NbSe2Cl2 [P-1] by the static χ⁽²⁾, static, by perturbation theory → static SHG d_max (parallel polarizations) 0.00 pm/V, powder average of the second-order non-linear coefficient d at zero frequency 0.00 pm/V
SrAg2Sb2 [I4/mmm, No. 139] by r²SCAN → ΔEf -0.49 eV per atom
CdSb4Se7 [P-3m1, No. 164] by r²SCAN+D4 → magnetization M 0.00 Bohr magnetons per atom
MgRhSeCl3 [P21/m, No. 11] by r²SCAN+rVV10 → V/N 21.3 Å^3/atom